## a-Ga2O3, O atom (bonded to 3 Ga; 2.86 Å from the defect) at an O vacancy (charge 0; the missing O was bonded to 3 Ga; nearest metals Ga at 1.5 Å, Ga at 1.7 Å, Ga at 2.2 Å, Ga at 3.3 Å and Ga at 3.5 Å)
DFT (r2SCAN) results
remark: such values missed their lab check; a learned potential made the glass
quadrupole coupling C_Q of ¹⁷O: 5.18 MHz
field-gradient asymmetry η: 0.40

## amorphous In-Ga-Zn oxide (In:Ga:Zn = 2:2:1), O atom (bonded to 3 Ga and 1 Zn; to 2 Ga and 1 Zn without the defect; 3.12 Å from the defect) at interstitial H (charge -1; as a hydroxyl; nearest metals Ga at 2.3 Å, Ga at 2.8 Å, In at 2.9 Å, Zn at 2.9 Å and In at 3.3 Å)
LAK on r2SCAN geometries results
remark: such values missed their lab check; a learned potential made the glass; metals trap two of the electrons, and in HSE06 such forms are almost never as stable as charge +1; includes a lasting rearrangement of the glass
quadrupole coupling C_Q of ¹⁷O: 3.67 MHz

## amorphous GaZnO_x (Ga/Zn = 1/2), O atom (bonded to 2 Ga and 1 Zn at 1.82 to 1.98 Å) (the higher in coupling of 2 such), defect-free quenched configuration #1
LAK on r2SCAN geometries results
remark: such values missed their lab check; a learned potential made the glass
quadrupole coupling C_Q of ¹⁷O: 5.64 MHz

## amorphous In-Ga-Zn oxide (In:Ga:Zn = 4:2:3), O atom (bonded to 2 In and 1 Ga; 3.17 Å from the defect) at an O vacancy (charge +2; the missing O was bonded to 1 In, 1 Ga and 1 Zn; nearest metals Zn at 2.2 Å, In at 2.2 Å, Ga at 2.3 Å, Zn at 3.3 Å and In at 3.4 Å)
LAK on r2SCAN geometries results
remark: such values missed their lab check; a learned potential made the glass
quadrupole coupling C_Q of ¹⁷O: 4.97 MHz

## amorphous indium gallium zinc oxide with an atomic ratio of In:Ga:Zn = 4:1:1, O atom (bonded to 3 In and 1 Zn at 2.10 to 2.15 Å), defect-free quenched configuration #1
LAK on r2SCAN geometries results
remark: such values missed their lab check; a learned potential made the glass
quadrupole coupling C_Q of ¹⁷O: 2.19 MHz

## amorphous InZnO_x (In/Zn = 5/1), O atom (bonded to 3 In; 3.08 Å from the defect) at interstitial H (charge -1; as H on metal; nearest metals In at 1.9 Å, In at 2.3 Å, Zn at 2.6 Å, Zn at 2.9 Å and In at 3.2 Å)
HSE06 on r2SCAN geometries results
remark: such values missed their lab check; a learned potential made the glass; usually not the lowest form at this charge
quadrupole coupling C_Q of ¹⁷O: 4.94 MHz

## amorphous indium gallium zinc oxide with an atomic ratio of In:Ga:Zn = 1:1:4, O atom (bonded to 1 Ga and 3 Zn; to 1 Ga and 2 Zn without the defect; 2.41 Å from the defect) at an O vacancy holding one H (charge -1; as H on metal; the missing O was bonded to 1 Ga and 2 Zn; nearest metals Zn at 1.6 Å, Zn at 1.7 Å, Zn at 2.1 Å, Zn at 2.2 Å and Zn at 3.3 Å)
LAK on r2SCAN geometries results
remark: such values missed their lab check; a learned potential made the glass; it may ionize in a larger cell; metals trap two of the electrons, and in HSE06 such forms are almost never as stable as charge +1; includes a lasting rearrangement of the glass
quadrupole coupling C_Q of ¹⁷O: 1.94 MHz

## amorphous InGaZnO4 (cooled at 270 K/ps), O atom (bonded to 2 Ga and 1 Zn; to 1 In, 2 Ga and 1 Zn without the defect; 2.97 Å from the defect) at interstitial H (charge +1; as a hydroxyl; nearest metals Zn at 2.3 Å, In at 2.6 Å, Ga at 2.6 Å, Zn at 2.7 Å and In at 3.0 Å)
DFT (r2SCAN) results
remark: such values missed their lab check; a learned potential made the glass
quadrupole coupling C_Q of ¹⁷O: 3.60 MHz
field-gradient asymmetry η: 0.28

## amorphous InGaO_x (In/Ga = 3/1), O atom (bonded to 4 In; 3.26 Å from the defect) at an O vacancy (charge 0; the missing O was bonded to 2 In and 1 Ga; nearest metals Ga at 1.6 Å, In at 2.0 Å, In at 2.2 Å, Ga at 3.0 Å and In at 3.5 Å)
HSE06 on r2SCAN geometries results
remark: such values missed their lab check; a learned potential made the glass
quadrupole coupling C_Q of ¹⁷O: 2.21 MHz

## amorphous indium gallium zinc oxide with an atomic ratio of In:Ga:Zn = 1:1:2, O atom (bonded to 2 In and 1 Ga at 1.84 to 2.14 Å), defect-free quenched configuration #3
r2SCAN with semicore states results
remark: such values missed their lab check; a learned potential made the glass
quadrupole coupling C_Q of ¹⁷O: 5.41 MHz

## amorphous indium gallium zinc oxide with an atomic ratio of In:Ga:Zn = 2:1:1, O atom (bonded to 2 In and 1 Ga; 3.41 Å from the defect) at interstitial H (charge +1; as a hydroxyl; nearest metals Zn at 2.3 Å, In at 2.6 Å, In at 2.7 Å, In at 2.9 Å and In at 2.9 Å)
DFT (r2SCAN) results
remark: such values missed their lab check; a learned potential made the glass
quadrupole coupling C_Q of ¹⁷O: 5.10 MHz
field-gradient asymmetry η: 0.75

## amorphous In-Ga-Zn oxide (In:Ga:Zn = 1:3:6), O atom (bonded to 1 In and 2 Zn; to 1 In and 3 Zn without the defect; 3.92 Å from the defect) at an O vacancy (charge +2; the missing O was bonded to 1 In and 2 Zn; nearest metals In at 2.1 Å, Zn at 2.3 Å, Zn at 3.0 Å, Ga at 3.3 Å and Zn at 3.4 Å)
LAK on r2SCAN geometries results
remark: such values missed their lab check; a learned potential made the glass
quadrupole coupling C_Q of ¹⁷O: 4.31 MHz